Calculated properties

1. amorphous SiO2 surface bearing 4.1 OH groups per nm², reaction [C6H4N3]* + RuO4 → [C6H4N3]O2RuO2* at a full inhibitor layer of benzotriazole (bound by benzotriazole + OH* → C6H4N3* + H2O; 2.1 per nm²), less one molecule per cell,, at a gas pressure of 10 Pa, in a 1.45 nm² simulation cell: transition-state theory on optB88-vdW//r²SCAN+rVV10 (remark: not checked against measurements; a higher saddle may lie on the way; an unconfirmed saddle; one patch of a glass that a learned potential made; the product can fall back, so it assumes a further step that takes 1 s; the reference layer relaxed to a lower form; the slab has a lower form; with estimated vibrations) log10 of the site-normalised net rate (s⁻¹) at 150 °C, parallel reactions not considered -4.9, log10 of the site-normalised net rate (s⁻¹) at 250 °C, parallel reactions not considered -6.3, log10 of the site-normalised net rate (s⁻¹) at 350 °C, parallel reactions not considered -7.2